Calculated properties

crystal; system; functional; remark; result
β-Si3N4(0001) with 6.0 NH2 and 6.0 NH per nm²; band of the antisymmetric Si-N stretch of NH bonded to two Si (2 modes per cell) at the reacting site before the step N-H* + MoCl5 → N-MoCl4* + HCl, 1.5 nm² cell; rev-vdW-DF2; "not checked against measurements; less sure, as it couples to atoms that were held"; infrared intensity (per cell, field normal to the surface) 6.4 km/mol
clean Ru(0001); "band of the symmetric Ru-Al stretch of Al bonded to C, O and three Ru (mixed with the skeletal bend at Al bonded to C, O and three Ru; motion of the slab's own bonds; one mode per cell) at the reacting site after the step AlMe2(OiPr) → AlMe(OiPr)* + Me*, supercell cross-section 1.0 nm²"; PBEsol; "not checked against measurements; the product may have lower forms"; infrared intensity (per cell, field normal to the surface) 4.6 km/mol
otherwise H-covered Si(110); band of the Ge-Si stretch of SiH2 bonded to Cl and Ge (one mode per cell) at the reacting site before the step SiH2Cl* → SiH* + HCl(g) (at two bonded surface atoms (Ge-SiH2Cl and Ge-H)), 1.3 nm² cell; PBEsol; "not checked against measurements; less sure, as it couples to atoms that were held; rough, from few k-points"; infrared intensity (per cell, summed over both in-plane directions) 1.3 km/mol
α-cristobalite SiO2(101) with 4.9 single silanols per nm²; "band of the Si-O stretch of OH bonded to Si (mixed with the bend of OH bonded to Si; motion of the slab's own bonds; 5 modes per cell) at the reacting site before the step O-H* + Hf(OEt)4 → O-Hf(OEt)3* + EtOH, 1.6 nm² cell"; r2SCAN+rVV10; not checked against measurements; infrared intensity (per cell, field normal to the surface) 370 km/mol
clean Rh(111); band of the up-and-down vibration of H bonded to three Rh (one mode per cell) at the reacting site after the step N2H4 → NHNH2* + H* (N2H4 dissociates at a bond to H), supercell cross-section 1.0 nm²; r2SCAN+rVV10; "not checked against measurements; the product may have lower forms"; infrared intensity (per cell, field normal to the surface) 0.3 km/mol
hydroxylated α-Al2O3(0001) surface with 15.3 bridging OH groups per nm²; "band of the rock of CH3 bonded to Si (the 2nd highest in wavenumber of 3 such; 2 modes per cell) at the reacting site before the step O-SiMe3* + ZnEt2 → O-ZnEt* + SiMe3Et (earlier: SiMe3(NMe2) binds at O-H and loses NMe2 as HNMe2), supercell cross-section 1.4 nm²"; PBEsol; "not checked against measurements; rough, from few k-points"; infrared intensity (per cell, summed over both in-plane directions) 440 km/mol
Ge(100)-(2×1) with the dangling bond of each dimer atom saturated by H; "band of the N-C stretch of CH2 bonded to C and N (mixed with the N-C stretch of CH3 bonded to N; the lower in wavenumber of 2 such; one mode per cell) at the reacting site after the step Ge-H* + Hf(NEtMe)4 → Ge-Hf(NEtMe)3* + HNEtMe, supercell cross-section 1.3 nm²"; PBEsol; "not checked against measurements; the product may have lower forms; rough, from few k-points"; infrared intensity (per cell, summed over both in-plane directions) 20 km/mol
clean Mo(110); band of the rock of CH2 bonded to C and three Mo (one mode per cell) at the reacting site before the step Et* → CH2=CH2* + H* (earlier: Et is adsorbed alone), supercell cross-section 1.1 nm²; PBEsol; not checked against measurements; infrared intensity (per cell, field normal to the surface) 0.0 km/mol
m-HfO2(001), aminated, with bridging NH2 and bridging OH densities of 3.8 and 3.8 per nm² respectively; band of the N-H stretch of NH bonded to three Hf (one mode per cell) at the reacting site after the step N-H* + HfCl4 → N-HfCl3* + HCl, supercell cross-section 1.1 nm²; rev-vdW-DF2; "not checked against measurements; the product may have lower forms"; infrared intensity (per cell, field normal to the surface) 0.1 km/mol
Ir(111) + 1/4 ML O (fcc hollows, 2×2); "band of the C-C stretch of CH bonded to two C and Ru (mixed with the bend of CH bonded to two C and Ru; the 4th highest in wavenumber of 4 such; one mode per cell) at the reacting site after the step Ru(EtCp)2 → C14H17Ru* + H* (Ru(EtCp)2 dissociates at a C-H bond of an ethyl's CH3), supercell cross-section 1.0 nm²"; rev-vdW-DF2; "not checked against measurements; the product may have lower forms"; infrared intensity (per cell, field normal to the surface) 0.6 km/mol
hydroxylated (111) surface of bixbyite Y2O3 with a bridging OH density of 3.1 nm⁻²; band of the O-H stretch of OH bonded to three Y (2 modes per cell) at the reacting site before the step O-H* + MoO2Cl2 → O-MoO2Cl* + HCl, supercell cross-section 1.9 nm²; PBEsol; "not checked against measurements; rough, from few k-points"; infrared intensity (per cell, summed over both in-plane directions) 0.1 km/mol
uncovered hexagonal La2O3(0001); "band of the antisymmetric C-H stretch of CH3 bonded to Si (the higher in wavenumber of 2 such; one mode per cell) at the reacting site after the step SiMe3(NMe2) → SiMe3* + NMe2*, supercell cross-section 1.2 nm²"; r2SCAN+rVV10; "not checked against measurements; the product may have lower forms"; infrared intensity (per cell, field normal to the surface) 0.0 km/mol
clean Si0.5Ge0.5(001)(2×1); "band of the Si-Si stretch of SiH2 bonded to two Si (mixed with the Si-Si stretch of SiH3 bonded to Si; one mode per cell) at the reacting site after the step Si2H6(g) → Si2H5* + H* (at the two atoms of one dimer (bare Si and bare Si)), supercell cross-section 2.5 nm²"; PBEsol; "not checked against measurements; the product may have lower forms; rough, from few k-points"; infrared intensity (per cell, summed over both in-plane directions) 7.5 km/mol
(10-10) surface of AlN with one NH2 group bonded to each outermost aluminum and one hydrogen atom to each outermost nitrogen; "band of the scissor of NH2 bonded to Hf (mixed with the scissor of NH2 bonded to Al; 3 modes per cell) at the reacting site before the step N-H* + N-Hf(NH2)3* → (N)2Hf(NH2)2* + NH3 (earlier: HfCl4 binds at N-H and loses Cl as HCl, then NH3 replaces the grafted group's Cl with NH2, releasing HCl (three times)), supercell cross-section 0.9 nm²"; r2SCAN+rVV10; not checked against measurements; infrared intensity (per cell, field normal to the surface) 35 km/mol